HfTi2PbO6 [P4/mmm, #123] by MACE-MPA-0 (machine-learned potential) -> heat of formation -2.44 eV/atom